Crystal & Space group & Case & Method & Density of states within about 0.4 eV of the Fermi energy [states/eV per atom] \\
\hline
gold indium tin antimonide (Au$_{4}$In$_{3}$SnSb$_{4}$) & Cm, monoclinic & substitutional gallium on the indium site (next to 4 Au, 3 Sb and 3 Sn), 1 in 9 & r²SCAN & 0.349 \\